In5As2Sb3 [C2/m], neutral Sb vacancy defect (site 1 of 2), calculated in a cell of 30 atoms / HSE12 / average DOS within approximately ±0.4 eV of the Fermi level: 0.344 states/eV per atom
La5Cu2Bi [I4/mcm], Pb at the Bi position, 1 out of 4 / r2SCAN+rVV10 / average DOS within approximately ±0.4 eV of the Fermi level: 1.103 states/eV per atom
C14 Laves phase TiCr2, Pd at the Cr position (6-fold site), 1 out of 24 / HSE / average DOS within approximately ±0.4 eV of the Fermi level: 0.467 states/eV per atom
Sn3Ge7Si6 [Cm], neutral Sn vacancy defect (site 2 of 3), calculated in a cell of 32 atoms / HISS / average DOS within approximately ±0.4 eV of the Fermi level: 0.117 states/eV per atom
Sc7CBr12 [R3] / HISS (remark: doubtful: a missing or small moment may come from starting with too little spin, or none) / average DOS within approximately ±0.4 eV of the Fermi level: 0.279 states/eV per atom
Cs2WOBr3Cl2 [Fmm2] / GGA-PBEsol (remark: doubtful: the average over energy may be far from the value at the Fermi level itself, and can even change the other way) / average DOS within approximately ±0.4 eV of the Fermi level: 0.283 states/eV per atom
Sc3Pd2NiSn3 [P31m] / DFT-LDA / average DOS within approximately ±0.4 eV of the Fermi level: 0.411 states/eV per atom
FePt4Ni3 [I4/mmm] / r2SCAN+rVV10 / average DOS within approximately ±0.4 eV of the Fermi level: 0.820 states/eV per atom / spin polarization ratio near the Fermi energy: -59.75 % / maximum local spin moment: 3.451 Bohr magnetons
Ti4CrAlC2 [P-6m2] / r²SCAN / average DOS within approximately ±0.4 eV of the Fermi level: 0.519 states/eV per atom / spin polarization ratio near the Fermi energy: 15.85 % / maximum local spin moment: 3.133 Bohr magnetons
NiAg2Cu5 [Pmmm], neutral Ni vacancy defect, calculated in a cell of 32 atoms / HSE / average DOS within approximately ±0.4 eV of the Fermi level: 0.260 states/eV per atom
MgRh2PtB [P4/mmm], Ga substituting for B, 1 in 8 / r2SCAN+SOC / average DOS within approximately ±0.4 eV of the Fermi level: 0.623 states/eV per atom
Zr2C (dizirconium carbide) [P-3m1], Ti at the Zr position, 25% Ti doping / vdW-DF-cx / average DOS within approximately ±0.4 eV of the Fermi level: 0.867 states/eV per atom
Ba2Au3Zn4Ge [P-4m2], neutral antisite Au on the Zn sublattice (site 1 of 3), calculated in a cell of 30 atoms / rev-vdW-DF2 / average DOS within approximately ±0.4 eV of the Fermi level: 0.450 states/eV per atom
V6MoWMn8 [Fmmm] / r²SCAN / average DOS within approximately ±0.4 eV of the Fermi level: 0.607 states/eV per atom / ΔH_mix relative to V3WMn4 (Pmmm) and V3MoMn4 (Pmmm): 0.296 meV per atom
Pd2AgCuIn [R3m], Au at the Ag position, 1 out of 7 / HSE / average DOS within approximately ±0.4 eV of the Fermi level: 0.310 states/eV per atom
C15 TaCo2 / HSEsol (remark: doubtful: the run may have ended in a false, metastable or unconverged electronic or spin state) / average DOS within approximately ±0.4 eV of the Fermi level: 0.654 states/eV per atom / spin polarization ratio near the Fermi energy: -20.95 % / maximum local spin moment: 2.238 Bohr magnetons
Ti5Ge3 [P-31m], Ga at the Ge position, 1 out of 18 / HSE / average DOS within approximately ±0.4 eV of the Fermi level: 0.428 states/eV per atom
AlGa3Sn4Te4 [Pm] / rVV10 / average DOS within approximately ±0.4 eV of the Fermi level: 0.173 states/eV per atom / Voigt–Reuss–Hill shear modulus: 12.86 GPa / E_VRH: 33.36 GPa / maximum phonon frequency at Γ (simulation cell): 303.8 cm-1 / ΔH_mix relative to GaSnTe (R-3m) and AlSnTe (R-3m): -1.819 meV per atom / ν (Hill average): 0.298
Zn2AlTe4 [P-42m], Pb at the Al position, 1 out of 4 / r²SCAN / average DOS within approximately ±0.4 eV of the Fermi level: 0.532 states/eV per atom
Cu3AlTe4 [I-42m], neutral Cu vacancy defect (site 1 of 2), calculated in a cell of 32 atoms / GGA-PBEsol / average DOS within approximately ±0.4 eV of the Fermi level: 0.587 states/eV per atom
Pd5AgP [P4/mmm], Cd substituting for Ag, 1 in 4 / rMS-RPBEl / average DOS within approximately ±0.4 eV of the Fermi level: 0.552 states/eV per atom
Mg5Sn2 [C2/c], neutral Sn vacancy defect, calculated in a cell of 28 atoms / HSE / average DOS within approximately ±0.4 eV of the Fermi level: 0.322 states/eV per atom
MgScCo4B4 [P4/mmm], neutral Sc vacancy defect, calculated in a cell of 40 atoms / DFT-LDA / average DOS within approximately ±0.4 eV of the Fermi level: 0.394 states/eV per atom
hcp cobalt [P63/mmc] / GGA-PBEsol (remark: doubtful) / average DOS within approximately ±0.4 eV of the Fermi level: 1.015 states/eV per atom